Computed values

- MgZrGe2O7 in C2, neutral O self-interstitial, 33-atom cell, chemical potentials of the pure elements: r2SCAN+rVV10 energy of formation 2.2 eV
- Ti2VPd9 in P4/mmm, neutral missing Pd atom (site 4 of 4), 48-atom cell, chemical potentials of the pure elements: PET-OMat-S (machine-learned potential) energy of formation 2.1 eV
- SrLaRu2Ge2 in P4mm, neutral missing Sr atom, 24-atom cell, chemical potentials of the pure elements: HSE06 hybrid DFT (remark: doubtful: it includes the strain energy of another functional's geometry) energy of formation 2.0 eV
- AgCuIn4 in Cccm, neutral missing In atom (site 2 of 2), 36-atom cell, chemical potentials of the pure elements: HSE06 hybrid DFT (remark: doubtful: it includes the strain energy of another functional's geometry) energy of formation 0.7 eV
- Mg4IrRhSn2 in P-6m2, neutral Rh-on-Ir antisite defect, 32-atom cell, chemical potentials of the pure elements: BEEF-vdW (remark: doubtful: it includes the strain energy of another functional's geometry) energy of formation -0.2 eV
- Sc10Ge3Te3 in P-62m, neutral Sc-on-Te antisite defect, 32-atom cell, chemical potentials of the pure elements: DFT (PBEsol) energy of formation 3.5 eV
- BaYAgSSe2 in Cmcm, neutral Y-on-Ba antisite defect, 36-atom cell, chemical potentials of the pure elements: HSE06 hybrid DFT (remark: doubtful: it includes the strain energy of another functional's geometry) energy of formation 2.4 eV
- CrPd14Te in P4/mmm, neutral missing Pd atom (site 1 of 5), 32-atom cell, chemical potentials of the pure elements: OFR2 (remark: doubtful: it includes the strain energy of another functional's geometry) energy of formation 1.5 eV
- AgAl7 in P4/mmm, neutral Al self-interstitial, supercell size: 32 atoms, chemical potential limit: Al-rich: HSE06 hybrid DFT (remark: doubtful: it includes the strain energy of another functional's geometry) energy of formation 2.6 eV
- Ba8Bi5Te in I-4, neutral Te-on-Bi antisite defect (site 2 of 2), 28-atom cell, chemical potentials of the pure elements: DFT (PBEsol) energy of formation -2.0 eV
- WTiMo2Te8 in P-6m2, neutral W-on-Mo antisite defect, 48-atom cell, chemical potentials of the pure elements: PET-OMAD-S (machine-learned potential) (remark: doubtful: it includes the strain energy of another functional's geometry) energy of formation 0.6 eV
- ordered Ba0.375Sr0.625TiO3 in P4/mmm, neutral Ti-on-Sr antisite defect (site 2 of 4), 40-atom cell, chemical potentials of the pure elements: MACE-MPA-0 (machine-learned potential) (remark: doubtful: the cell's symmetry or starting geometry may have kept it from a lower structure) energy of formation 4.3 eV